1. ordered Cs0.5Li0.5N3 (P21/c, monoclinic): r²SCAN+rVV10 magnetic moment per atom 0.00 μB per atom
2. AlPd2I (I4/mmm, tetragonal): r²SCAN, for the best-conducting or the mean polarisation energy ħω_pl of the lowest plasma resonance (highest-conductivity or mean polarisation) 17.15 eV
3. CdSrAsF (P4/nmm, tetragonal): r²SCAN+rVV10 density ρ 5.88 g/cm³, E_compound − E_competing phases 16 meV/atom, E_coh per atom 3.89 eV/atom
4. barium fluoride (BaF2) (P-3m1, trigonal): r²SCAN, of the electrons alone, at long wavelengths optical anisotropy Δn 0.082, index of refraction (n) 1.527 [experiment: BaF2 (Fm-3m): refractive index = 1.49 (at 325 nm)]
5. Zr2CeO6 (Pca21, orthorhombic): DFT-r2SCAN (remark: without LO-TO splitting) ω_max(Γ) 783 1/cm
6. BaGe2Br6 (P4/mmm, tetragonal): r²SCAN+rVV10 theoretical Eg (direct) 0.96 eV
7. calcium azide (Ca(N3)2) (Fddd, orthorhombic): r²SCAN+rVV10 density ρ 2.28 g/cm³, E_compound − E_competing phases 74 meV/atom, E_coh per atom 4.69 eV/atom [experiment: density = 2.2 g/cm³]
8. Mo3Sc2Si4 (Pnma, orthorhombic): DFT-r2SCAN average volume per atom 15.5 Å³ per atom